DFT results

atomic nitrogen incorporated interstitially just below the Al-terminated (100) facet of NiAl, areal nitrogen concentration 1.5 nm⁻², lowest-energy configuration with the atom in the first 2.15 Å below the surface | r²SCAN+rVV10 on rescaled rev-vdW-DF2 geometries (remark: the same calculation in rev-vdW-DF2 missed its lab check on pure metals) | energy with respect to surface-adsorbed N: 2.42 eV
atomic nitrogen incorporated interstitially just below the Si-terminated (10-12) facet of NbSi2, 9.8 N/nm² adlayer (10 per cell), weakest-bound atom placed in its most stable position at most 2.15 Å beneath the surface, all others adsorbed | rev-vdW-DF2 (remark: this method missed its lab check on pure metals; the layer reconstructs the surface, and other reconstructions may be lower) | energy with respect to surface-adsorbed N: -0.43 eV
subsurface interstitial N under the Si-terminated hexagonal MoSi2(10-11) surface, most favorable subsurface site in the 2.15–4.3 Å depth range for the most weakly adsorbed atom at a coverage of 9.8 N atoms per nm² (7 per supercell), the rest left on the surface | r²SCAN+rVV10 on rescaled rev-vdW-DF2 geometries (remark: the same calculation in rev-vdW-DF2 missed its lab check on pure metals; the layer reconstructs the surface, and other reconstructions may be lower; a whole plane shifted sideways, so it may depend on the slab's size) | energy with respect to surface-adsorbed N: 2.45 eV